Simulation summary

Compound & Symmetry & System & Method & Remark & Surface energy γ [J/m2] \\
\hline
PdAu2 & R-3m & (11-20) surface, 8.5 Å film & DFT (LDA) & doubtful: it includes the strain energy of another functional's geometry & 1.93 \\